WMo (space group Cmme, No. 67)
functional: r2SCAN meta-GGA
remark: without LO-TO splitting
highest-frequency Γ mode without LO–TO splitting: 255 1/cm

WMo2S6 (space group P3m1)
functional: DFT-LDA
calculated energy band gap: 0.71 eV